DFT results

Sc2Te2Se in Fddd, interstitial Cu by r2SCAN+rVV10 => change of the cell's net moment with one Cu atom added 0.00 μB
Li2HgGeTe4 in I-42m, interstitial Cu by r2SCAN+rVV10 => change of the cell's net moment with one Cu atom added 0.00 μB